{"formula": "polar orthorhombic HfO2", "sg": "Pca2_1", "case": "Sr-N pair (Sr_Hf–N_O), charge 0, spin 1/2, on the O site with 3 Hf at a mean 2.10 Å, about C1 symmetry, nucleus: Hf with 7 O at 2.02 to 2.34 Å, 2.97 Å from the atom with the most spin", "xc": "HSE", "remark": "the electron may be partly the host's own; the isotropic part lacks core polarization", "smallest-magnitude principal value of the ¹⁷⁷Hf hyperfine tensor [MHz]": 9.07, "hafnium-177 hyperfine interaction tensor eigenvalue with the middle absolute value [MHz]": 9.32, "¹⁷⁷Hf HFC principal value A_ii (greatest in magnitude) [MHz]": 14.2}